Simulation summary

Within DFT (PBEsol), ScNbO₄ (Cmmm) is found to have an electron effective mass m* of 0.82 m₀.
Y₃GaSe₂ (C2/c) was studied in DFT (PBEsol) (remark: doubtful: it relaxed to a cell whose proportions differ from the given one's by over 8%), where its volume equals 23.6 Å3/atom.